Calculations on Se substituting for Cl (site 2 of 2) in InClBr2 [P1] (1 in 8) with HSE06+D3(BJ) yield a theoretical gap between filled and empty levels of 1.872 eV, a net spin moment of the cell of 1 μB and a largest spin moment on one atom of 0.692 μB.
With HSE03, we obtain for P substituting for O (P(O)) (4-fold site) in K2Al2O3F2 [C2/m] (1/12 substitution) a theoretical gap between filled and empty levels of 1.798 eV, a net spin moment of the cell of 1 μB and a largest spin moment on one atom of 0.446 μB.
Calculations on Hg substituting for Ga in BaGaAl [P4/nmm] (1 in 8) with PBEsol yield a theoretical gap between filled and empty levels of 0.000 eV.
With r²SCANh, we obtain for the neutral O vacancy (V(O)) in Rb4IrO4 [C2/m] (supercell size: 36 atoms) a theoretical gap between filled and empty levels of 0.569 eV, a net spin moment of the cell of 8 μB and a largest spin moment on one atom of 1.402 μB.